Calculations on gaseous GaF2(CO) (name: carbonyldifluorogallium) with ωB97M-V//ωB97X-D3(BJ) (remark: not checked against measurements) yield an AEA to a weakly bound anionic complex of fragments of 2.90 eV.
Calculations on an O atom (bonded to O, and to Ti of the surface) of intact adsorbed O2 on pristine C54 TiSi2(001) (0.64 nm⁻² coverage) with r²SCAN on r²SCAN+rVV10 geometries (remark: the thin slab distorts; the surface is metastable, as it has a lower form; at best metastable, as a reacted form is lower) yield an O Bader charge (ground state) of -0.60 e, a Bader charge on O in the core-hole state, including the charge of the hole of -0.42 e and a number of electrons gained by the adsorbate on core-hole formation from Bader analysis, which overestimates the charge transfer of 0.76.
With r²SCAN+rVV10, we obtain for the etch step (*Ge)2(*SiH)GeH + H2O(g) → (*Ge)2(*SiH)Ge(OH) + H2(g) (H2O replacing H) on Si0.5Ge0.5(100)-(2×1), with one H on each dimer atom (cell area 1.22 nm²) (remark: one random arrangement of the alloy) a ZPE correction to E_a (from the adsorbed state) of -0.08 eV, a ΔZPE‡ (separated reactants → TS) of -0.03 eV, a zero-point correction to the adsorption energy before reaction of 0.05 eV and a ZPVE correction to ΔE_rxn (separated products relative to separated reactants) of -0.15 eV.
Calculations on a-Ga2O3 with interstitial O (charge state -1, O–Ga bond lengths 1.90, 2.07 and 2.09 Å) with r2SCAN (remark: a learned potential made the glass) yield a net atomic charge of that O from Bader analysis of -1.06 e.
With HSE06, we obtain for the V_Al–V_As pair in zinc-blende aluminium arsenide (minimum-energy configuration at every charge state) (remark: not checked against measurements) a relaxation volume in charge state -2 with the Fermi level at the valence band maximum of -27.2 Å³, an Ω_rel for q = -2 with E_F at the conduction-band minimum of -20.3 Å³, a rate of change of the formation energy with equibiaxial tensile strain in (001), charge -2, Fermi level at the top of the valence band of 135 meV/%, a minimum ∂E_form/∂ε over orientations, uniaxial tension along [110] with lateral relaxation, charge state -2, Fermi level at E_v of 47 meV/% and a maximum strain derivative of the defect formation energy over orientations, uniaxial tension along [110], charge state -2, Fermi level at the VBM of 85 meV/%.
Calculations on the As_Zn defect in IGZO (ZnInGaO4) [R3m] (ordered structure, charge state +1, phonon-carrier scattering neglected, defect concentration 1×10²⁰ cm⁻³, directionally averaged) with PBEsol (partly with r²SCAN force constants) + T-matrix and Boltzmann transport (remark: the same calculation in r2SCAN missed its lab check on dopants that give free carriers; the defect's scattering is probably a little low; the real, disordered material conducts heat much less well; rough, as it relaxed to another structure than r2SCAN's; that move may be an artifact of one k-point) yield a lattice thermal conductivity at 300 K with defect scattering from force-constant changes only of 14.2 W/(m K).
With HSE06-D3(BJ)//r²SCAN+rVV10, we obtain for the reaction Hf(acac)3* + F* → Hf vacancy + HfF(acac)3(g) at a top Hf atom (originally bonded to already come out onto the surface, 6.3 Å from its site, and has 6 F) on fluorinated monoclinic HfO2(-111), with 18.3 F per nm² (in a rebuilt form of the surface, 1.31 nm² cell) (remark: not checked against measurements; crowded by its periodic images; the surface has many rebuilt forms, and lower ones may exist; the surface is metastable, as it has a lower form) an energy change on desorption of the etch product of 4.45 eV.
Calculations on interstitial Ti in β-Si3N4 [P63/m] (in the growth that favours it most, with chemical potentials relative to the elements of -1.67 eV for Ti) with r²SCAN with HSE06 band edges (remark: a lower state may be missing; the defect may not keep this charge in a larger cell; an unsure finite-size correction; not checked against measurements) yield a defect formation energy at the valence band maximum (q = +4) of -0.77 eV.
With PBEsol + Boltzmann transport with a constant mean free path, we obtain for TiIrGe [Pnma] (r2SCAN-optimized geometry with lattice parameters b < a < c) (remark: the same calculation in r2SCAN missed its lab check) a Hall carrier density at 295 K from the absolute value of the average Hall coefficient of 10.3 ×10²² cm⁻³ and a Hall mobility per nanometre of carrier mean free path (T = 295 K) of 0.354 cm² V⁻¹ s⁻¹.
Calculations on Ru(10-10) with one top-layer Ru atom replaced by Si with rev-vdW-DF2 yield a vertical offset of Si above the highest atoms of the clean substrate of -0.14 Å, an off-site displacement of Si of 0.14 Å, a shortest d(Si–Ru) of 2.54 Å, a Si Bader charge of 0.30 e and a maximum host-atom displacement Δr_max of 0.07 Å.
With ωB97M-V//ωB97X-D3(BJ), we obtain for the gas-phase ion-pair dissociation e⁻ + GaH3 → GaH2⁺ + H⁻ + e⁻ (remark: not checked against measurements) an E_th (thermochemical, 0 K) of 9.60 eV.
With r2SCAN, we obtain for an N atom (bonded to 5 Ta at 2.06 to 2.26 Å; in the electrode's outer plane) in a stack of sandwich of non-crystalline Al2O3 between TaN(001) slabs (oxygen content raised by 4.8 atoms per nm²) (remark: one small model of the interface; the stack has a lower, rebuilt form) a N Bader charge (ground state) of -1.76 e.
Calculations on antisite mixing between the sublattices of tungsten silicide (WSi2) [I4/mmm] (chemical long-range order 0.90 on a scale from 0 for random to 1 for ordered) with PBEsol yield an rms displacement u_rms of atoms from their lattice sites of 0.12 Å and a largest principal strain against the perfect crystal at equal volume (in any cell, uncertain by up to 2 points) of 0.3 %.
With ωB97M-V//ωB97X-D3(BJ), we obtain for the gas-phase dissociative ionization e⁻ + HfCpMe3 → HfCpMe2⁺ + CH3 + 2 e⁻ (remark: not checked against measurements) an E_th (thermochemical, 0 K) of 9.35 eV.
Calculations on Ce-alloyed polar Pca2₁ HfO2 with Ce on 12.5% of cation sites (film orientation (001), biaxial strain 0%, alloy model: one Hf28Ce4O64 SQS, domain state: single, tensor axes: 1 = long axis, 3 = P direction from the fluorite reference) with LDA (remark: not checked against measurements) yield an elastic stiffness constant C44 of 89 GPa, an elastic stiffness constant C55 of 89 GPa and an elastic stiffness constant C66 of 125 GPa.
With scalar-relativistic Hartree-Fock, we obtain for an isolated pair of neutral Sr and Pd atoms (lowest electronic state found, head-on collision, by centre-of-mass energy) (remark: not checked against measurements) a classical turning point at 1 eV of 2.081 Å, a classical turning point at 3 eV of 1.899 Å, a classical turning point at 10 eV of 1.649 Å, a classical turning point at 30 eV of 1.410 Å, a classical turning point at 100 eV of 1.142 Å and a classical turning point at 300 eV of 0.913 Å.
With transition-state theory on ωB97M(2)//PBE0-D3(BJ) with Lindemann falloff, we obtain for the gas-phase reaction SiI3OCH3 → SiIOCH3 + I2 (remark: the same calculation in ωB97M-V missed its lab check on main-group rates; the program warned about an electronic state) a log10 of the rate constant in s⁻¹ at 300 °C in 100 Pa of N2 of -14.8.
Calculations on the reaction Hthd → C11H19O2* + H* (in which further bonds part too; Hthd = 2,2,6,6-tetramethyl-3,5-heptanedione (enol)) on bare W(110) slab (supercell area of 1.48 nm²) with rev-vdW-DF2//r²SCAN+rVV10 (remark: r2SCAN+rVV10 missed its lab check on barriers) yield an E_a from the adsorbed state of 0.57 eV and a transition-state energy referenced to the reactants at infinite separation of -2.11 eV.
Calculations on Y-doped, O-deficient Pca2_1 Hf0.5Zr0.5O2 with Y on 6.25% of cation sites and O vacancies on 1.56% (charge-compensating) plus 1.56% (uncompensated) of the O sites (zero stress, one Hf15Zr15Y2O62 special quasirandom structure (SQS)) with r²SCAN+rVV10 (remark: not checked against measurements) yield a Hill bulk modulus, B_H of 209 GPa and a VRH shear modulus of 103 GPa.
With transition-state theory on HSE06-D3(BJ)//r²SCAN+rVV10, we obtain for the reaction O-H* + HfCp2Cl2 → O-Hf(C5H5)2Cl* + HCl (HfCp2Cl2 = dichlorobis(cyclopentadienyl)hafnium) at a full inhibitor layer of acetylacetone (enol) (bound by Hacac + OH* → C5H7O2* + H2O; 3.3 per nm²), less one molecule per cell, on amorphous HfO2 with 6.7 OH per 100 Å² of surface (1.19 nm² supercell, gas pressure 10 Pa) (remark: not checked against measurements; a higher saddle may lie on the way; a spectator ligand has slipped on or left its metal; from a constrained structure, not a true saddle; one patch of a glass that a learned potential made; the true top may be higher; with estimated vibrations) a log10 of the net rate per site in s⁻¹ at 150 °C, ignoring competing reactions of -29.9, a log10 of the net rate per site in s⁻¹ at 250 °C, ignoring competing reactions of -24.3 and a log10 of the net rate per site in s⁻¹ at 350 °C, ignoring competing reactions of -20.4.
Calculations on an isolated pair of neutral Na and Ba atoms (lowest electronic state found, relative to the separate atoms) with scalar-relativistic r²SCAN (remark: not checked against measurements) yield an interaction energy at a separation of 1.1 Å of 74.81 eV, an interaction energy at a separation of 1.2 Å of 53.45 eV, an interaction energy at a separation of 1.3 Å of 38.96 eV, an interaction energy at a separation of 1.4 Å of 28.62 eV, an interaction energy at a separation of 1.5 Å of 21.06 eV and an interaction energy at a separation of 1.6 Å of 15.35 eV.
Calculations on Si-terminated fluorite CoSi2(100) with 15.9 O atoms per nm², deposited at random and annealed (mean of 2 samples, 113 Å² surface cell) with LAK + Boltzmann transport (remark: the same calculation in r2SCAN missed its lab check on pure metals; the bare face reconstructs in this cell) yield a degree of diffuse electron scattering, 1 - p (0 when purely specular) of 0.774 and a thickness-normalized surface resistivity contribution, Δρ·t per surface, thick film of 12.60 μΩ cm nm.
Calculations on an isolated C adatom on clean β-Mo2N(001) with transition-state theory on RPBE with rev-vdW-DF2's prefactor (remark: the same calculation in r2SCAN+rVV10 missed its lab check on barriers) yield a hopping rate per path in the easiest direction at 25 °C of 5.9e-29 s⁻¹, a hopping rate per path in the easiest direction at 100 °C of 1.1e-20 s⁻¹, a hopping rate per path in the easiest direction at 250 °C of 3.3e-11 s⁻¹ and a hopping rate per path in the easiest direction at 400 °C of 5.7e-06 s⁻¹.
Calculations on single K adatom on a free-standing pristine 1H-MoSe2 monolayer (where the atom settles on the sheet) with r²SCAN+rVV10 (remark: this method missed its lab check) yield a distance from the sheet's mid-plane of 4.20 Å.